compound, symmetry, system, theory, remark, isotropic ⁹⁹Tc hyperfine coupling a [MHz], axial ⁹⁹Tc hyperfine coupling b (A∥ = a + 2b) [MHz]
m-ZrO2, -, "Tc_Zr center, charge 0, spin 3/2, about C1 symmetry, nucleus: Tc with 6 O at 1.94 to 2.16 Å, part of the defect and with the most spin", HSE06, "transition-metal guests' couplings missed their lab check; the orbital term is left out, and may be large", -341, 7.80
bixbyite In2O3, Ia-3, "Tc_In center, charge +3, spin 1/2, on the In site with 6 O at a mean 2.19 Å, about C2 symmetry, nucleus: Tc with 6 O at 1.78 to 2.18 Å, part of the defect and with the most spin", r²SCAN on HSE06 geometries, "transition-metal guests' couplings missed their lab check; the orbital term is left out, and may be large", -327, -123